Simulation summary

AgPd<sub>5</sub> [C2/m, #12], -1% biaxial strain in the (001) plane; r2SCAN; density of states within about 0.2 eV of the Fermi level 1.577 states/eV per atom; energy relative to the unstrained cell 2.604 meV/atom; mean in-plane stress, positive in tension -2.947 GPa
MoRu3 [Pmm2], +2% uniaxial strain along [010]; HSE06; density of states within about 0.2 eV of the Fermi level 0.646 states/eV per atom; mean Fermi velocity 6.440 10⁵ m/s
CaIn2CdCl6 [R3]; AM05; hole mass (harmonic mean over directions) 2.646 m_e
CH<sub>3</sub>N<sub>3</sub>O<sub>2</sub>S [P-1, #2], +2% uniaxial strain along [001]; rVV10 (remark: doubtful); mean electron mass 4.75 m_e
Ga10N8AsP [C222]; GFN1-xTB (tight binding); volume 14.8 Å³/atom
carbon disulphide (CS<sub>2</sub>) [Pbcn, #60]; rVV10; volume 25.3 Å³/atom
HfS<sub>3</sub>SeTi [Pm, #6], +1.5% biaxial strain in the (100) plane; HSE12; calculated smallest direct gap 1.377 eV
FeGe<sub>2</sub>MnZr [I-4m2, #119], +3% biaxial strain in the (110) plane, other dimensions held; PBEsol; net moment 0.79 μB/atom
Ga7AlTe2Se6 [P3m1], +2% uniaxial strain along [1-100], other dimensions held; r2SCAN+D3(BJ); hole mass (harmonic mean over directions) 0.333 m_e; energy relative to the unstrained cell 2.776 meV/atom; uniaxial stress, positive in tension 1.839 GPa
Ru<sub>3</sub>V [Pm-3m, #221], on the lattice of VCo3; MS-B86bl; density of states within about 0.2 eV of the Fermi level 0.787 states/eV per atom; mean Fermi velocity 6.196 10⁵ m/s
C<sub>2</sub>N<sub>3</sub>Ta<sub>2</sub>W<sub>3</sub> [Amm2, #38]; r2SCAN; density of states within about 0.2 eV of the Fermi level 0.180 states/eV per atom
H<sub>8</sub>SiSr<sub>2</sub> [C2/m, #12]; HSE06 (remark: doubtful: it includes the strain energy of another functional's geometry); energy of formation -0.25 eV/atom
Li2GeTe3 [Imm2]; HSE06; calculated smallest direct gap 0.744 eV
AsB<sub>6</sub>P<sub>3</sub>Sb<sub>2</sub> [P3m1, #156]; r2SCAN; energy of formation -0.01 eV/atom
Ca<sub>3</sub>GeO [Imma, #74], -1% uniaxial strain along [100]; HSE06; longest distance from Ca to its first shell of neighbours 2.373 Å; mean transverse strain 0.167 %
As<sub>4</sub>Ba<sub>2</sub>Cr<sub>4</sub>N [Pmmm, #47], spins alternating (100) planes; r2SCAN; calculated band gap 0.00 eV
Ag<sub>2</sub>Ba [P6/mmm, #191]; SG4; elastic constant C13 25.25 GPa; elastic constant C33 35.75 GPa; elastic constant C44 19.59 GPa; Poisson's ratio (Hill average) 0.304; longitudinal speed of sound in a polycrystal 2.929 km/s; transverse speed of sound in a polycrystal 1.554 km/s
CSe [Pnma], at 1 GPa; r2SCAN+D3(BJ); volume 23.7 Å³/atom
Mo4SeTe7 [P3m1]; r2SCAN+rVV10 (remark: doubtful: two programs disagree under rev-vdW-DF2); mean electron mass 0.74 m_e
Ca2CoPt3 [C2/m]; PBEsol+SOC; density of states within about 0.4 eV of the Fermi level 0.794 states/eV per atom; largest spin moment on one atom 1.325 μB; largest orbital moment on one atom, in size 0.045 μB
BiSb<sub>5</sub>Te<sub>9</sub> [P3m1, #156]; PET-OMAD-S+D3(BJ) (machine-learned potential); energy of formation -0.14 eV/atom
C<sub>2</sub>H<sub>6</sub>S<sub>2</sub> [P2<sub>1</sub>2<sub>1</sub>2<sub>1</sub>, #19], +3% shear strain between [100] and [010]; HISS; calculated band gap 5.93 eV
MgNiO<sub>6</sub>Sn<sub>2</sub> [R3, #146]; SevenNet-l3i5 (machine-learned potential); bulk modulus 146 GPa
Hg<sub>3</sub>Se<sub>5</sub>Zn<sub>2</sub> [R3m, #160]; HSE06 (remark: doubtful: it includes the strain energy of another functional's geometry); energy of formation -0.50 eV/atom
CoFe<sub>5</sub>Ni<sub>2</sub> [I4/mmm, #139]; r2SCAN-L; density of states within about 0.2 eV of the Fermi level 0.664 states/eV per atom; spin polarisation near the Fermi level -44.06 %; largest spin moment on one atom 2.685 μB
Pb<sub>3</sub>S<sub>4</sub>Sn [C2/c, #15], -0.5% uniaxial strain along [001]; PBEsol; energy relative to the unstrained cell 0.133 meV/atom; uniaxial stress, positive in tension -0.310 GPa
CGe<sub>8</sub>Si<sub>7</sub> [R3m, #160]; PET-OMat-S (machine-learned potential); volume 20.8 Å³/atom
Al<sub>2</sub>IrMn<sub>2</sub>PtRh<sub>2</sub> [I-4, #82]; LDA (remark: doubtful: it includes the strain energy of another functional's geometry); energy of formation -0.51 eV/atom
C<sub>12</sub>H<sub>10</sub>N<sub>2</sub>Te<sub>2</sub> [P1, #1], at 3 GPa; HSE06+D3(BJ); calculated smallest direct gap 2.286 eV
Ni<sub>8</sub>W [I4/mmm, #139]; LDA; energy of formation -0.10 eV/atom
Au<sub>2</sub>Ba<sub>4</sub>PSb [P2/m, #10], on the lattice of Ba4Au2AsP; PBEsol; shear modulus (Hill average) 13.82 GPa; Young's modulus (Hill average) 36.40 GPa; Poisson's ratio (Hill average) 0.317; longitudinal speed of sound in a polycrystal 2.828 km/s; transverse speed of sound in a polycrystal 1.464 km/s; elastic Debye temperature 148.8 K
Pt<sub>2</sub>S<sub>6</sub>V [P-3m1, #164]; r2SCAN+rVV10; energy of formation -0.68 eV/atom